DFT results

Sb-doped ZnO (P63mc, 2.08% of Zn sites substituted, 8.8×10²⁰ cm⁻³), periodically repeated neutral impurity with 3m point symmetry, at the pure host's r2SCAN lattice constants, SOC not included / LAK on r²SCAN geometries (remark: not checked against measurements; another form is close in energy, and other methods may prefer it) / band velocity relative to the undoped band's (corrected for the array's band folding, at the Fermi surface) 0.91 / spectral weight kept by the unfolded band (at the Fermi surface) 85 % / share of the band on Sb (at the Fermi surface) 3.8 % / share of the band on the replaced atom before doping (at the Fermi surface) 0.9 %